Compound; Symmetry; Case; Theory; Phonon thermal conductivity (κ_ph) [W/(m·K)]; κ_L (isotopically pure) [W/(m·K)]; Lattice thermal conductivity at a grain size of 100 nm [W/(m·K)]; Phonon thermal diffusivity D_ph [mm²/s]; Constant-volume heat capacity [MJ/(m³ K)]; Anharmonic phonon line width in % of frequency (heat-capacity-weighted average); experiment
diopside (CaMgO6Si2); #15; at 300 K; r2SCAN; 7.7; 7.8; 5.6; 3.1; 2.50; 1.2; thermal conductivity 4.27 W/(m K) (diopside, 293 K)
AuGaS2; #9; at 600 K; r2SCAN; 1.3; 1.3; 0.93; 0.70; 1.84; 5.1; -